Simulation summary

crystal, symmetry, system, functional, result
EuGe2-type BaSi₂, -, "+1.5% biaxial strain in (0001), no Poisson relaxation", r²SCAN, "near-Fermi-level density of states (DOS, window half-width ≈ 0.2 eV) 0.288 states/eV per atom; mean Fermi speed 5.592 10⁵ m/s; Drude plasma energy ħω_p averaged over directions 3.267 eV; Drude plasma frequency for light polarized in the basal plane 3.525 eV; c-axis unscreened plasma energy 2.675 eV; ρ_0λ averaged over transport directions 29.96 10⁻¹⁶ Ω m²"
Sr2ScNbO6, Fm-3m, -, PBEsol, VRH Poisson's ratio 0.253; longitudinal sound speed in the polycrystalline material 7.520 km s⁻¹; transverse wave speed c_T in a polycrystalline solid 4.327 km s⁻¹; Debye characteristic temperature from elastic data 607.0 K